When polar Pca2₁ ZrO2 containing Be on 3.12% of cation sites together with compensating O-site vacancies on 1.56% of O sites (0 GPa, Zr31BeO63 quasirandom supercell, single configuration, single domain, 1-axis on the long axis, 3-axis on the polarization vector as defined from cubic fluorite) is calculated with r2SCAN+rVV10 (remark: not checked against measurements), the piezoelectric constant e33 is -2.13 C/m², the piezoelectric constant e31 is -1.54 C/m², the piezoelectric constant e32 is -2.06 C/m², the piezoelectric constant e15 is -0.09 C/m² and the piezoelectric constant e24 is 0.70 C/m².